Simulation summary

Task: estimate the r2SCAN+rVV10 result for Cs7BiTe (cesium bismuth telluride) in #38.
Answer: exfoliation energy excluding the vdW contribution 10.6 meV Å⁻²